Calculated properties

Ti2RhAl2 (R3m); SevenNet-0 (machine-learned potential) (remark: without LO-TO splitting); highest optical phonon frequency at Γ 373 cm-1